Computed values

HSE run on HfZrO4 (space group Pc), vacancy of Zr next to interstitial H, an ordered alloy finished: defect magnetic moment μ in the q = -1 state = 0 μ_B, defect magnetic moment μ in the q = -3 state = 0 μ_B